Computed values

r²SCAN+rVV10 predicts that Cu2As4S3Cl2 (No. 11) has a layer exfoliation energy of 27.2 meV Å⁻², a per-atom exfoliation energy of 105 meV/atom, a vacuum level difference between the two sides of the monolayer of 0.99 eV, an out-of-plane distance between a layer's outermost nuclei of 4.14 Å and an interlayer distance in the bulk crystal of 5.75 Å. r²SCAN+U+rVV10 predicts that NiO2 (No. 164) has a layer exfoliation energy of 22.1 meV Å⁻², a per-atom exfoliation energy of 49 meV/atom, a monolayer ionization potential of 9.14 eV and a depth of the monolayer conduction band minimum below the vacuum level of 6.96 eV. r²SCAN+rVV10 gives NaAgCl4 (No. 14) a layer exfoliation energy of 13.3 meV Å⁻², a per-atom exfoliation energy of 59 meV/atom, a monolayer ionization potential of 8.12 eV and a depth of the monolayer conduction band minimum below the vacuum level of 6.83 eV. r²SCAN+rVV10 gives Ba2InO3I (No. 129) a layer exfoliation energy of 17.2 meV Å⁻², a per-atom exfoliation energy of 22 meV/atom and a monolayer ionization potential of 6.88 eV. r²SCAN+rVV10 predicts that C4H6CaN6O8P2 (No. 14) has a layer exfoliation energy of 32.6 meV Å⁻², a per-atom exfoliation energy of 43 meV/atom, an exfoliation energy without layer relaxation of 42.4 meV Å⁻² and a monolayer ionization potential of 7.73 eV. r²SCAN+rVV10 gives BaNiZn (No. 129) a layer exfoliation energy of 30.4 meV Å⁻², a per-atom exfoliation energy of 99 meV/atom, a Fermi-level DOS of the isolated layer of 0.57 per eV per atom, a work function of the layer of 2.41 eV and a net magnetisation M of the isolated layer of 0.08 μB per formula unit. r²SCAN+rVV10 gives Cd2IBr3 (No. 12) a layer exfoliation energy of 11.3 meV Å⁻², a per-atom exfoliation energy of 54 meV/atom and an exfoliation energy relative to a lower-energy bulk stacking of 11.6 meV Å⁻². r²SCAN+rVV10 predicts that Ni2PdSe6 (No. 12) has a layer exfoliation energy of 29.2 meV Å⁻², a per-atom exfoliation energy of 110 meV/atom, an exfoliation energy relative to a lower-energy bulk stacking of 29.6 meV Å⁻² and a monolayer ionization potential of 5.31 eV. r²SCAN+rVV10 predicts that MnTaS4 (No. 10) has a layer exfoliation energy of 21.0 meV Å⁻², a per-atom exfoliation energy of 72 meV/atom, an exfoliation energy relative to a lower-energy bulk stacking of 21.3 meV Å⁻², a Fermi-level DOS of the isolated layer of 0.32 per eV per atom and a work function of the layer of 5.64 eV. r²SCAN+rVV10 predicts that AgHI2 (No. 49) has a layer exfoliation energy of 10.8 meV Å⁻², a per-atom exfoliation energy of 53 meV/atom, an exfoliation energy relative to a lower-energy bulk stacking of 14.5 meV Å⁻² and a monolayer ionization potential of 5.99 eV. r²SCAN+rVV10 predicts that CoAl2Se4 (R-3m) has a layer exfoliation energy of 15.3 meV Å⁻², a per-atom exfoliation energy of 27 meV/atom, a monolayer ionization potential of 4.48 eV, a depth of the monolayer conduction band minimum below the vacuum level of 3.87 eV and an out-of-plane distance between a layer's outermost nuclei of 9.45 Å. r²SCAN+rVV10 gives SbTeSe4 (No. 10) a layer exfoliation energy of 21.2 meV Å⁻², a per-atom exfoliation energy of 92 meV/atom, a Fermi-level DOS of the isolated layer of 0.49 per eV per atom, a work function of the layer of 5.39 eV and an out-of-plane distance between a layer's outermost nuclei of 3.35 Å.